DFT results

BaGa2Si2O8 [C2/c] | r2SCAN | formation energy -2.78 eV atom⁻¹
BaScIn2 [P4/mmm] | r2SCAN | formation energy -0.51 eV atom⁻¹
Ti2Ni3Rh3 [Pmmm] | r2SCAN | formation energy -0.58 eV atom⁻¹
CaPbCu2F8 [I-4] | r2SCAN | formation energy -2.56 eV atom⁻¹
CeRhAl [Pnma] | r2SCAN | formation energy -0.88 eV atom⁻¹
Na2NiCl5 [P21/m] | r2SCAN+U+rVV10 | formation energy -1.30 eV atom⁻¹
FeIrAl2 [P4/mmm] | r2SCAN | formation energy -0.62 eV atom⁻¹
Hf3Fe8Ge [R3m] | r2SCAN | formation energy -0.18 eV atom⁻¹
CsPtIO6 [P312] | r2SCAN | formation energy -0.78 eV atom⁻¹
Rb3TaPo2S2 [Fmm2] | r2SCAN+rVV10 | formation energy -1.08 eV atom⁻¹
Nb2O2F3 [C2/c] | r2SCAN | formation energy -3.03 eV atom⁻¹
Y2RuZn [P4/mmm] | r2SCAN | formation energy -0.40 eV atom⁻¹
InSe [Pnnm] | r2SCAN+rVV10 | formation energy -0.64 eV atom⁻¹; vs expt.: InSe (phase not stated): formation enthalpy -28.2 kcal/mol, or -0.611 eV/atom (298 K, combustion calorimetry)
Sc4FeRh [C2/c] | r2SCAN | formation energy -0.31 eV atom⁻¹
AgAuCd2 [Fm-3m] | r2SCAN | formation energy -0.16 eV atom⁻¹
CdScF5 [C2/c] | r2SCAN | formation energy -3.45 eV atom⁻¹